First-principles data

PBEsol predicts that CuAgCeGe2 [#119] (remark: doubtful: it includes the strain energy of another functional's geometry) has an E_form of -0.4 eV atom⁻¹.

PET-OMat-S (machine-learned potential) gives IrPtSi2 [Pmn21] an E_form of -0.7 eV atom⁻¹.

PET-OMAD-S (machine-learned potential) gives Cs4SnGeCl12 [R-3m] an E_form of -1.5 eV atom⁻¹.

PBE predicts that Co3Pt2Cu3 [P-4m2] has an E_form of 0.0 eV atom⁻¹.

r2SCAN+D3(BJ) predicts that Ga2In4Se3S3 [#8] (remark: doubtful: it includes the strain energy of another functional's geometry) has an E_form of -0.7 eV atom⁻¹.

PBE+D3(BJ) gives NdLaTe6 [Amm2] an E_form of -1.1 eV atom⁻¹.

revPBE predicts that WHfO5 [#6] has an E_form of -2.6 eV atom⁻¹.

PBE gives Co2B [#140] an E_form of -0.2 eV atom⁻¹.

MACE-MPA-0 (machine-learned potential) gives Zr3GeO8 [#121] an E_form of -3.1 eV atom⁻¹.

MACE-MPA-0 (machine-learned potential) predicts that MoIr [R-3m] has an E_form of -0.1 eV atom⁻¹.

optB88-vdW predicts that Hf3P2S3 [P-62m] has an E_form of -1.3 eV atom⁻¹.

PBE predicts that Ni2GeSi [Pmn21] (remark: doubtful: it includes the strain energy of another functional's geometry) has an E_form of -0.4 eV atom⁻¹.

revPBE gives TiHfSi4 [#12] (remark: doubtful: it includes the strain energy of another functional's geometry) an E_form of -0.5 eV atom⁻¹.

MACE-MPA-0+D3(BJ) (machine-learned potential) gives SnZrO4 [#141] an E_form of -2.5 eV atom⁻¹.

SevenNet-l3i5 (machine-learned potential) gives PdTaNbS6 [Cm] (remark: doubtful: it includes the strain energy of another functional's geometry) an E_form of -0.8 eV atom⁻¹.

MS2 predicts that SnGe2O6 [#5] (remark: doubtful: it includes the strain energy of another functional's geometry) has an E_form of -1.5 eV atom⁻¹.